Computed values

formula & symmetry & system & theory & result \\
\hline
HfMg2N4Zr & P2/m & - & PBEsol & formation energy -1.53 eV/atom \\
Al2CoCuNi & P3m1 & at a pressure of 6 GPa & PBEsol & theoretical band gap 0.00 eV \\
Sn7S6Se & R-3 & +0.75% biaxial strain in the (11-20) plane & PBEsol & lattice constant c 10.08 Å; density 5.397 g/cm³; mean distance to the nearest neighbour 2.856 Å; shortest distance from S to its first shell of neighbours 2.840 Å; longest distance from S to its first shell of neighbours 2.926 Å; strain normal to the (11-20) plane -0.700 % \\
Cl4GaLi & I-4 & - & PET-MAD-S 1.6 (machine-learned potential) & volume 26.9 Å³/atom \\